DFT results

the reaction ZrCp2Cl2* + SiCl3* → ZrCp2Cl* + SiCl4* on Si-terminated ZrSi2(021) (axes c < a < b); rev-vdW-DF2; d(Zr–Cl) at the transition state for the bond being cleaved: 3.49 Å; Cl-Si separation at the saddle point for the nascent bond: 2.20 Å; ν_imag of the transition state (magnitude, slab frozen): 61 cm⁻¹; Bader charge on the adsorbate in the transition state (net): -0.74 e; ZPVE correction to the forward barrier height: -0.02 eV